When Co2Fe3Si3 in Cmmm, #65 is calculated with DFT (r2SCAN) (remark: doubtful: the cell and its end members may not have kept one structure), the energy of mixing from Fe5Si3 and Co5Si3 in the Cmmm structure is -53.19 meV/atom.
When a (001)-oriented Ti4MgO8 surface in F-43m, #216 (8.4 Å film) is calculated with DFT (r2SCAN), the mean distance to the nearest neighbour is 1.929 Å, the distance between the film's outermost nuclei is 6.369 Å and the shortest distance between two atoms is 1.841 Å.
When an antimony substitutional on selenium (next to 3 Cd and 1 Mg) in ZnCd6MgSe8 in P-42m, #111 (1 in 16) is calculated with rev-vdW-DF2 (remark: doubtful: it includes the strain energy of another functional's geometry), the substitution energy is 2.32 eV.
We ran DFT-PBEsol on a (001)-oriented rock-salt plutonium monoantimonide surface (6.1 Å film) and found that its work function is 4.52 eV.
We ran DFT-PBEsol on ZnCuLa4 in P4/mmm, #123 and found that its calculated band gap is 0.00 eV.
When an iron substitutional on nickel (site 3 of 3) in Ni7Sc in P-6m2, #187 (1 in 21) is calculated with DFT-PBEsol, the lattice constant a is 5.051 Å, the lattice constant c is 4.103 Å, the mean distance from the doped site to its 12 nearest neighbours is 2.525 Å and the change in volume per atom is 0.472 %.
When a neutral tungsten monovacancy (site 3 of 3) in MoW3O8 in Cm, #8 (36-atom cell, from the pure elements) is calculated with AM05 (remark: doubtful: it includes the strain energy of another functional's geometry), the defect formation energy is 0.56 eV.
We ran MACE-MPA-0 (machine-learned potential) on Ag7Au3 in C2/m, #12 and found that its bulk modulus is 94 GPa.
We ran PBE0 on InPbCsCl6 in P312, #149 and found that its calculated widest gap near the Fermi level is 5.262 eV and its calculated gap between filled and empty levels is 5.262 eV.
We ran DFT (r2SCAN) on a calcium substitutional on strontium in Bi4Ag3MgSr2 in C222, #21 (1 in 6) and found that its density of states within about 0.4 eV of the Fermi level is 0.141 states/eV per atom.
When a (010)-oriented Co5Mn6Ge surface in Cmmm, #65 (18.1 Å film) is calculated with DFT (r2SCAN), the work function is 4.34 eV.
When a 2D sheet of vanadyl dibromide in Immm, #71 (2 layers) is calculated with rVV10, the net moment is 0.25 μB/atom.
We ran hybrid DFT (HSE06) on a (11-20)-oriented IrCuK2H6 surface in P-3m1, #164 (11.3 Å film) and found that its calculated band gap is 2.70 eV.
When a (010)-oriented sodium cyanamide surface in C2/m, #12 (19.8 Å film) is calculated with HISS, the ionization energy is 5.47 eV.
We ran HISS on a (100)-oriented HgCd4SSe4 surface in Imm2, #44 (4.3 Å film) (remark: doubtful: it includes the strain energy of another functional's geometry) and found that its surface energy is 0.27 J/m2.
We ran hybrid DFT (HSE06) on a (11-20)-oriented AuBa3 surface in R-3m, #166 (13.8 Å film) and found that its calculated band gap is 0.00 eV.
We ran PET-OMat-S (machine-learned potential) on PtCo2Fe6 in Immm, #71 and found that its elastic Debye temperature is 403.6 K.
When PbMgBr4 in P2/m, #10 is calculated with HSE06+D3, the volume is 32.1 Å³/atom.
When Mg5SSe4 in Immm is calculated with sX-LDA, the calculated smallest direct gap is 2.125 eV.
We ran DFT-PBEsol on InSc2N in P63/mmc, #194 and found that its bulk modulus is 108 GPa.
We ran hybrid DFT (HSE06) on magnesium silicide in P-62m, #189 and found that its density of states within about 0.4 eV of the Fermi level is 0.169 states/eV per atom.
We ran DFT (r2SCAN) on P substituting for S (site 6 of 8) in Ta2WVS8 in P3m1 (1 in 24) and found that its density of states within about 0.4 eV of the Fermi level is 0.364 states/eV per atom, its spin polarisation near the Fermi level is -19.33 %, its net spin moment of the cell is 7.15 μB and its largest spin moment on one atom is 1.018 μB.
We ran hybrid DFT (HSE06) on a (001)-oriented AuCsTeSe2 surface in C2/c, #15 (10.9 Å film) and found that its calculated band gap is 2.30 eV.
We ran HLE16 on the (110) surface of Cu2HfSe3 in C2/m (11.2 Å film) and found that its calculated smallest direct gap is 1.242 eV.
When a (001)-oriented Ag2SrTe2 surface in C2/c, #15 (13.5 Å film) is calculated with DFT (LDA), the calculated smallest direct gap is 0.866 eV.
When a neutral barium monovacancy in Dion–Jacobson Nb3Ba2CsO10 (32-atom cell) is calculated with SOGGA11 (remark: doubtful: the moment doesn't fit the electron count, so bands are partly filled on this k-mesh), the net spin moment of the cell is 1.876 μB and the largest spin moment on one atom is 0.397 μB.
We ran DFT (r2SCAN) on a (001)-oriented Ga2Ti3N surface in P4132, #213 (6.8 Å film) and found that its mean distance to the nearest neighbour is 2.178 Å, its distance between the film's outermost nuclei is 6.071 Å and its shortest distance between two atoms is 1.865 Å.
We ran DFT-PBEsol on a neutral H interstitial in Cs4HBr3 in Cmmm (32-atom cell) and found that its net spin moment of the cell is 1 μB and its largest spin moment on one atom is 0.024 μB.
We ran hybrid DFT (HSE06) on a (110)-oriented Al2NiTi surface in P4/mmm, #123 (10.0 Å film) and found that its calculated band gap is 0.00 eV.
When a manganese substitutional on magnesium in VMgO3 in Cmcm, #63 (1 in 6) is calculated with WC (remark: doubtful: it includes the strain energy of another functional's geometry), the substitution energy is 2.72 eV.
When Ni substituting for Co (site 4 of 4) in IrCo2 in P-3m1 (12.5% Ni) is calculated with DFT-PBEsol (remark: not the ground state), the density of states within about 0.4 eV of the Fermi level is 1.143 states/eV per atom, the spin polarisation near the Fermi level is -19.88 %, the net spin moment of the cell is 12.82 μB and the largest spin moment on one atom is 1.754 μB.
We ran DFT (r2SCAN) on a (010)-oriented Ga2Ta4N surface in Pbam, #55 (14.7 Å film) and found that its mean distance to the nearest neighbour is 2.298 Å, its distance between the film's outermost nuclei is 13.46 Å and its shortest distance between two atoms is 2.094 Å.